Computed values

| Formula | Symmetry | System | Method | Atomic volume [A^3/atom] |
|---|---|---|---|---|
| Hf3Si3N8 | #174 | - | PET-OMAD-S+D3(BJ) (machine-learned potential) | 13.1 |
| Pt5InAs | #123 | +1% biaxial strain in the (100) plane | GGA-PBE | 17.0 |
| inverse perovskite Ti3InN | - | +1.5% uniaxial strain along [110] | vdW-DF-cx | 14.5 |
| MgGaAlSe4 | I-4 | at 1 GPa | DFT-LDA | 23.7 |